{"formula": "Au₂Hf", "sg": "Immm, #71", "xc": "r2SCAN", "energy of formation [eV per atom]": -0.60}
{"formula": "Al2GeTe", "sg": "I-42d", "case": "neutral Ge vacancy", "xc": "r2SCAN+rVV10", "change of the net moment by a vacancy [μB]": 0.00}